First-principles data

When an In atom (with a share of the trapped electrons; neighbours O at 2.08, 2.15 and 2.33 Å; nearest metal Zn at 2.64 Å; 1.46 Å from the defect) at an O vacancy holding one H (charge -1; as H on metal; the missing O was bonded to 1 In, 1 Ga and 1 Zn; nearest metals In at 1.5 Å, Ga at 1.7 Å, Zn at 1.9 Å, Zn at 3.4 Å and Zn at 3.4 Å) in low-density amorphous InGaZnO$_{4}$ (5.24 g/cm³) is calculated with HSE06 ΔSCF on r2SCAN geometries (remark: not checked against measurements; a learned potential made the glass; metals trap two of the electrons, and in HSE06 such forms are almost never as stable as charge +1; without the cell's charged background, about 0.2 eV higher per unit of positive charge), the core-level In 3d binding-energy shift (relative to its element's mean in the defect-free film) is -0.45 eV. When Hf on In's site in bixbyite In2O3 (space group Ia-3) (charge +1, on the In site with 6 O at 2.13 to 2.23 Å, atom: In with 6 O at 2.17 to 2.24 Å, 3.4 Å from the defect) is calculated with HSE06 ΔSCF on r2SCAN geometries (remark: such values missed their lab check, which had only other elements), the core-level In 3d binding-energy shift (relative to the same site in the perfect crystal) is 0.46 eV and the core-level In 3d binding-energy shift (relative to the mean over In's sites in the perfect crystal) is 0.41 eV.